Calculated properties

With HSE, we obtain for Rh on In's site in bixbyite In2O3 (Ia-3) (charge +2, spin 1, on the In site with 6 O at a mean 2.18 Å, about Ci symmetry, nucleus: In with 6 O at 2.10 to 2.45 Å, 3.39 Å from the atom with the most spin, mean of 2 alike) (remark: the isotropic part lacks core polarization) a ¹¹⁵In isotropic hyperfine constant of -1.88 MHz and an axial component of the ¹¹⁵In hyperfine tensor, (A∥ − a_iso)/2 of 3.26 MHz.